DFT-PBEsol run on α-cristobalite SiO2(101) with 4.9 single silanols per nm², band of the C-C stretch of CH3 bonded to C (mixed with the rock of CH3 bonded to C; the lower in wavenumber of 2 such; 3 modes per cell) at the reacting site after the step O-H* + Hf(OEt)4 → O-Hf(OEt)3* + EtOH, 1.6 nm² cell (remark: the product may have lower forms) finished: mean length of the bonds involved in the stretch = 1.513 Å